Simulation summary

| crystal | case | theory | remark | segregation energy relative to the equivalent site in bulk NiAl (negative if bound), most stable site [eV] |
|---|---|---|---|---|
| CsCl-type NiAl Σ3 (112)[1-10] symmetric tilt boundary with interstitial B | 1.24 solute atoms per nm² | r²SCAN | not checked against measurements | -1.83 |